Q: What does r²SCAN+rVV10 give for La4Mg3In (R-3m)?
A: The shear modulus is 22 GPa and the E-modulus is 55 GPa.

Task: estimate the r²SCAN result for YCo$_{12}$B$_{6}$ (R$\bar{3}$m).
Answer: shear modulus 118 GPa and E-modulus 298 GPa

Q: What does r²SCAN give for PbSb2O6-type SrSb2O6 (P-31m)?
A: The shear modulus is 50 GPa and the E-modulus is 130 GPa.

Task: estimate the r²SCAN result for CaLaCo$_{4}$As$_{4}$ (P4/mmm).
Answer: shear modulus 53 GPa and E-modulus 134 GPa

Task: estimate the r²SCAN+rVV10 result for tetragonal thallium indium ditelluride.
Answer: shear modulus 16 GPa and E-modulus 40 GPa

Task: estimate the r²SCAN+rVV10 result for LiPtSb$_{2}$ (P$\bar{3}$m1).
Answer: shear modulus 26 GPa and E-modulus 66 GPa

Q: What does r²SCAN+rVV10 give for Bi$_{7}$ReSb$_{24}$Se$_{48}$ (Cm)?
A: The shear modulus is 10 GPa and the E-modulus is 26 GPa.

Task: estimate the r²SCAN+rVV10 result for SnAs$_{2}$ (Pa$\bar{3}$).
Answer: shear modulus 26 GPa and E-modulus 68 GPa

Task: estimate the r²SCAN result for GdNbO4 (C2/c).
Answer: shear modulus 59 GPa and E-modulus 156 GPa

Task: estimate the DFT-LDA result for Hf$_{2}$ZrN$_{2}$ (R$\bar{3}$m).
Answer: shear modulus 129 GPa and E-modulus 324 GPa

Task: estimate the r²SCAN+rVV10 result for half-Heusler LiGaSn (F-43m).
Answer: shear modulus 39 GPa and E-modulus 93 GPa

Task: estimate the r²SCAN+rVV10 result for MoCd$_{7}$Sn$_{8}$Sb$_{8}$As$_{8}$ (P1).
Answer: shear modulus 21 GPa and E-modulus 56 GPa